Simulation summary

formula, symmetry, system, functional, remark, result
intermetallic MgTi2Ir2, -, "(101)-cut slab, about 11 Å thick (on the ordered crystal's own axes)", HSE, -, density of states N(E) averaged over approximately E_F ± 0.2 eV 0.501 states/eV per atom
yttrium lutetium scandium oxide Y2LuScO6, P-6m2, "(11-20) facet, 3.6 Å film", r²SCAN+D3(BJ)-ATM, -, electron affinity 1.82 eV
AgAuC2N2S2, Cc, -, OFR2, doubtful: it includes the strain energy of another functional's geometry, enthalpy of formation 0.24 eV atom⁻¹
SeTeZn2, Cm, "(010) facet, 4.1 Å film", HSE, -, surface formation energy 0.22 J/m2
Mg2SiO4 (magnesium orthosilicate), Fddd, "(010) facet, 11.6 Å film", r²SCAN+D3(BJ), -, electron affinity 3.14 eV
strontium magnesium indium germanide SrMg2InGe, I4mm, "(100) facet, 9.1 Å film", r²SCAN+SOC, -, surface formation energy 0.87 J/m2
intermetallic TaTi4Pt3, Cmmm, -, vdW-DF3-opt2, doubtful: it includes the strain energy of another functional's geometry, alloy formation enthalpy from the Cmmm parent compounds Ta5Pt3 and Ti5Pt3 1.220 meV per atom
iron nickel selenide FeNiSe4, C2/m, "Mn_{Ni} defect, 1 in 6", BEEF-vdW, -, density of states N(E) averaged over approximately E_F ± 0.4 eV 0.729 states/eV per atom; spin polarization around the Fermi energy -41.64 %; total magnetization of the cell 11.54 μ_B; max. atomic spin moment m_s 2.867 μ_B